* α-cristobalite SiO2(101) at a hydroxyl coverage of 4.9 nm⁻² (one OH per silanol Si), reaction O-Ta(NMe2)4* + N2H4 → O-Ta(NMe2)3(NHNH2)* + HNMe2 (co-reactant's ligand exchange; following O-H* + Ta(NMe2)5 → O-Ta(NMe2)4* + HNMe2; the grafted Ta is bonded to one O of the surface), simulation cell of area 1.63 nm²: r2SCAN+rVV10 (remark: the saddle covers only a later part of the step) TS bond length of the new Ta-N bond 2.25 Å, TS bond length of the new H-O bond 1.28 Å, TS bond length of the new H-N bond 1.02 Å, saddle-point distance R(N···H) of the bond broken in the reaction 1.21 Å, saddle-point distance R(O···H) of the bond broken in the reaction 4.06 Å, saddle-point distance R(Ta···N) of the bond broken in the reaction 2.44 Å